NaAgCu2F8 (I-4) was studied in r2SCAN shifted to the HSE06 gap, where its static index of refraction (electronic only) equals 2.90, its high-frequency dielectric constant equals 8.42, its birefringence in the long-wavelength limit equals 1.812, its birefringence at 589 nm equals 0.493, its absorption threshold for vertical transitions at α = 1 μm⁻¹ equals 1.16 eV and its computed E<sub>onset</sub> − E<sub>g</sub> equals 0.00 eV.